Calculations on WCl5 adsorbed on a full inhibitor layer of acetic acid (bound by AcOH + OH* → C2H3O2* + H2O; 3.4 per nm²) on non-crystalline SiO₂ with 4.1 surface OH groups per square nanometer (slab cell with a surface area of 1.45 nm²) with optB88-vdW//r2SCAN+rVV10 (remark: not checked against measurements; one patch of a glass that a learned potential made; the slab has a lower form) yield a molecular adsorption energy (negative if bound) of -1.33 eV. With r2SCAN+rVV10, we obtain for tetrakis(dimethylamido)hafnium adsorbed on a full inhibitor layer of hexafluoroacetylacetone (enol) (bound by Hhfac → C5HO2F6* + ½ H2; 2.0 per nm²) on clean (110) facet of W (slab cell with a surface area of 1.48 nm²) (remark: not checked against measurements) a molecular adsorption energy (negative if bound) of -1.08 eV. With rev-vdW-DF2//r2SCAN+rVV10, we obtain for tricarbonyl(1,3-cyclohexadiene)ruthenium adsorbed on a full inhibitor layer of butanethiol (bound by BuSH → C4H9S* + ½ H2; 5.7 per nm²), less one molecule per cell, on clean (0001) facet of Ru (slab cell with a surface area of 1.57 nm²) (remark: not checked against measurements) a molecular adsorption energy (negative if bound) of -0.40 eV. With optB88-vdW//r2SCAN+rVV10, we obtain for dimethylbis(methylcyclopentadienyl)hafnium adsorbed on a full inhibitor layer of aniline (bound by aniline + OH* → C6H6N* + H2O; 4.2 per nm²) on non-crystalline HfO₂ with 6.7 surface OH groups per square nanometer (slab cell with a surface area of 1.19 nm²) (remark: not checked against measurements; crowded by its periodic images; one patch of a glass that a learned potential made) a molecular adsorption energy (negative if bound) of -0.96 eV. Calculations on RuO4 adsorbed on a full inhibitor layer of CF3COOH (bound by CF3COOH + NH2* → C2O2F3* + NH3; 3.4 per nm²) on NH₂/NH-terminated amorphous Si₃N₄ (4.3 NH₂/nm², 4.3 NH/nm²) (slab cell with a surface area of 1.16 nm²) with rev-vdW-DF2//r2SCAN+rVV10 (remark: not checked against measurements; one patch of a glass that a learned potential made; the slab has a lower form) yield a molecular adsorption energy (negative if bound) of -0.40 eV.